PBEsol + non-self-consistent spin-orbit coupling on rescaled r2SCAN geometries gives a free-standing 0.97 nm diameter [0001] nanowire of Pt2Al3 [P-3m1] (24 atoms per repeat, as Al14Pt10, 300 K, current along the wire) (remark: not checked against measurements) a conductance in the ballistic limit of 3.98 G₀, a Sharvin conductance per unit area of 0.419 ×10¹⁵ S/m², a conductance per unit cross section relative to bulk in the ballistic limit of 1.38 and a conductivity ratio σ/σ_bulk assuming equal, constant relaxation times of 0.742.